Calculated properties

r2SCAN + spin-orbit coupling gives negative charge carriers (e⁻) in rocksalt ScP in Fm-3m (remark: The undoped crystal's own electrons and holes change the coefficient by 10 μV/K or more up to 10²¹ per cm³ at 300 K, up to 10²¹ at 600 K and up to 10²¹ at 900 K, and the second set's often at heavier doping and lower temperature too. Those values hang on the overlap, and on giving electrons and holes the same relaxation time. r2SCAN can close a real gap. HSE06 gives these bands no gap) a Seebeck coefficient at 900 K and a carrier concentration of 1e+18 cm⁻³ of -11 μV K⁻¹, a Seebeck coefficient at 900 K and a carrier concentration of 1e+19 cm⁻³ of -12 μV K⁻¹, a Seebeck coefficient at 900 K and a carrier concentration of 1e+20 cm⁻³ of -12 μV K⁻¹ and a Seebeck coefficient at 900 K and a carrier concentration of 1e+21 cm⁻³ of -19 μV K⁻¹. HSE06 + spin-orbit coupling predicts that holes in dolomite-type BaTi(BO3)2 in R-3 has a Seebeck coefficient at 900 K and a carrier concentration of 1e+18 cm⁻³ of 766 μV K⁻¹, a Seebeck coefficient at 900 K and a carrier concentration of 1e+19 cm⁻³ of 568 μV K⁻¹, a Seebeck coefficient at 900 K and a carrier concentration of 1e+20 cm⁻³ of 370 μV K⁻¹ and a Seebeck coefficient at 900 K and a carrier concentration of 1e+21 cm⁻³ of 180 μV K⁻¹. r2SCAN + spin-orbit coupling gives holes in La3WN5 in I4/mcm (remark: The undoped crystal's own electrons and holes change the coefficient by 10 μV/K or more up to 10¹⁸ per cm³ at 900 K, and the second set's often at heavier doping and lower temperature too. Those values hang on the gap, and on giving electrons and holes the same relaxation time. r2SCAN usually makes a gap too narrow. HSE06 gives these bands a gap of 1.57 eV) a Seebeck coefficient at 900 K and a carrier concentration of 1e+18 cm⁻³ of 474 μV K⁻¹, a Seebeck coefficient at 900 K and a carrier concentration of 1e+19 cm⁻³ of 577 μV K⁻¹, a Seebeck coefficient at 900 K and a carrier concentration of 1e+20 cm⁻³ of 386 μV K⁻¹ and a Seebeck coefficient at 900 K and a carrier concentration of 1e+21 cm⁻³ of 190 μV K⁻¹. r2SCAN + spin-orbit coupling gives negative charge carriers (e⁻) in Ba2Zn3As2O2 in I4/mmm (remark: The undoped crystal's own electrons and holes change the coefficient by 10 μV/K or more up to 10¹⁸ per cm³ at 600 K and up to 10¹⁹ at 900 K, and the second set's often at heavier doping and lower temperature too. Those values hang on the gap, and on giving electrons and holes the same relaxation time. r2SCAN usually makes a gap too narrow. HSE06 gives these bands a gap of 0.96 eV) a Seebeck coefficient at 900 K and a carrier concentration of 1e+18 cm⁻³ of -263 μV K⁻¹, a Seebeck coefficient at 900 K and a carrier concentration of 1e+19 cm⁻³ of -313 μV K⁻¹ and a Seebeck coefficient at 900 K and a carrier concentration of 1e+20 cm⁻³ of -143 μV K⁻¹. DFT-HSE06 gives electrons in SrGeO3 in P-1 a Seebeck coefficient at 900 K and a carrier concentration of 1e+18 cm⁻³ of -527 μV K⁻¹, a Seebeck coefficient at 900 K and a carrier concentration of 1e+19 cm⁻³ of -330 μV K⁻¹ and a Seebeck coefficient at 900 K and a carrier concentration of 1e+20 cm⁻³ of -150 μV K⁻¹. r2SCAN + spin-orbit coupling predicts that holes in double perovskite LiBa2ReO6 has a Seebeck coefficient at 900 K and a carrier concentration of 1e+18 cm⁻³ of 874 μV K⁻¹, a Seebeck coefficient at 900 K and a carrier concentration of 1e+19 cm⁻³ of 675 μV K⁻¹, a Seebeck coefficient at 900 K and a carrier concentration of 1e+20 cm⁻³ of 477 μV K⁻¹ and a Seebeck coefficient at 900 K and a carrier concentration of 1e+21 cm⁻³ of 278 μV K⁻¹. r2SCAN + spin-orbit coupling predicts that negative charge carriers (e⁻) in Ba4InTaO8 in Cmmm has a Seebeck coefficient at 900 K and a carrier concentration of 1e+18 cm⁻³ of -660 μV K⁻¹, a Seebeck coefficient at 900 K and a carrier concentration of 1e+19 cm⁻³ of -463 μV K⁻¹, a Seebeck coefficient at 900 K and a carrier concentration of 1e+20 cm⁻³ of -274 μV K⁻¹ and a Seebeck coefficient at 900 K and a carrier concentration of 1e+21 cm⁻³ of -114 μV K⁻¹. HSE06 + spin-orbit coupling gives electrons in Ba3Y4O9 in R32 a Seebeck coefficient at 900 K and a carrier concentration of 1e+18 cm⁻³ of -687 μV K⁻¹, a Seebeck coefficient at 900 K and a carrier concentration of 1e+19 cm⁻³ of -490 μV K⁻¹, a Seebeck coefficient at 900 K and a carrier concentration of 1e+20 cm⁻³ of -298 μV K⁻¹ and a Seebeck coefficient at 900 K and a carrier concentration of 1e+21 cm⁻³ of -129 μV K⁻¹.